Calculated properties

According to r2SCAN on r2SCAN+rVV10 geometries, a C atom (in C6H5CoO; bonded to O and Co, and to 3 W of the surface) of the adsorbed product of the step CoCp(CO)2 → Co(C5H5)(CO)* + CO* on pristine W(110) (0.88 nm⁻² coverage) (remark: the product may have lower forms) has a Bader charge on C in the ground state of -0.10 e, an atoms-in-molecules (AIM) charge on C with the core vacancy present and its charge counted of -0.67 e and a core-hole-induced increase in the adsorbate's Bader electron count (overestimates CT) of 1.07.

At the r2SCAN on r2SCAN+rVV10 geometries level, a C atom (in CH3; bonded to 3 H, and to Si of the surface) of reacted HfCp2Me2 (split into C11H13ClHf (with Cl from the slab, with no bond to the surface) and CH3 (on Si)) on Cl/Si(100)-(2×1) (1 ML, one Cl per dimer atom) (0.85 nm⁻² coverage) (remark: other products may be lower) shows a Bader charge on C in the ground state of -0.73 e, an atoms-in-molecules (AIM) charge on C with the core vacancy present and its charge counted of -1.44 e and a core-hole-induced increase in the adsorbate's Bader electron count (overestimates CT) of 0.26.

At the r2SCAN on r2SCAN+rVV10 geometries level, a C atom (in CO; bonded to O, and to Co of the surface) of reacted W(CO)6 (split into C5O5W (on Co) and CO (on Co)) on pristine Co(0001) (1.19 nm⁻² coverage) (remark: other products may be lower) shows a Bader charge on C in the ground state of 0.88 e, an atoms-in-molecules (AIM) charge on C with the core vacancy present and its charge counted of 0.21 e, a local spin moment m_s(C) in the ground state of -0.03 μ_B, a site-resolved C spin moment after core-hole creation of -0.11 μ_B and a core-hole-induced increase in the adsorbate's Bader electron count (overestimates CT) of 1.11.

According to r2SCAN on r2SCAN+rVV10 geometries, a C atom (in C4H10Ga; bonded to 2 H, C and Ga, and to Ti of the surface) of reacted GaEt3 (split into C4H10Ga (on Si and Ti) and C2H5 (on Si and Ti)) on clean (001) face of TiSi2 in the C54 structure (0.64 nm⁻² coverage) (remark: the thin slab distorts; the surface is metastable, as it has a lower form; other products may be lower) has a Bader charge on C in the ground state of -0.35 e, an atoms-in-molecules (AIM) charge on C with the core vacancy present and its charge counted of -1.17 e and a core-hole-induced increase in the adsorbate's Bader electron count (overestimates CT) of 0.61.

At the r2SCAN on r2SCAN+rVV10 geometries level, a C atom (in C4F5; bonded to 2 F and C) of reacted hexafluorobutadiene (split into C4F5 (on N) and F (on Si)) on a-Si3N4 surface at coverages of 4.3 nm⁻² for NH2 and 4.3 nm⁻² for NH (0.86 nm⁻² coverage) (remark: one small patch, and a learned potential made the glass; the surface is metastable, as it has a lower form; other products may be lower; less sure, as electrons probably drifted into a level that the hole pulls down) shows an atoms-in-molecules (AIM) charge on C with the core vacancy present and its charge counted of 0.24 e and a core-hole-induced increase in the adsorbate's Bader electron count (overestimates CT) of 0.20.

At the r2SCAN on r2SCAN+rVV10 geometries level, a C atom (in CH3; bonded to 3 H, and to Ir of the surface) of the adsorbed product of the step GaMe3 → GaMe2* + Me* on pristine Ir(111) (0.98 nm⁻² coverage) (remark: the product may have lower forms) shows a Bader charge on C in the ground state of -0.13 e, an atoms-in-molecules (AIM) charge on C with the core vacancy present and its charge counted of -1.11 e and a core-hole-induced increase in the adsorbate's Bader electron count (overestimates CT) of 0.74.

According to r2SCAN on r2SCAN+rVV10 geometries, a C atom (bonded to 3 H and C; one of 4 alike) of intact adsorbed Hf(NEtMe)4 on (111)-oriented CoSi2 with a bare surface ending in the atomic planes Si, Co, Si (0.91 nm⁻² coverage) has a Bader charge on C in the ground state of 0.06 e and an initial-state C 1s CLS range over like atoms (max − min) of 0.16 eV.

At the r2SCAN on r2SCAN+rVV10 geometries level, a C atom (in a molecule with no bond to the surface; bonded to 3 H and O) of intact adsorbed Hf(MeCp)2Me(OMe) on α-cristobalite SiO2(101) with 4.9 single silanols per nm² (coverage 0.61 per nm²) shows a Bader charge on C in the ground state of 0.52 e, an atoms-in-molecules (AIM) charge on C with the core vacancy present and its charge counted of -0.58 e and a core-hole-induced increase in the adsorbate's Bader electron count (overestimates CT) of 0.05.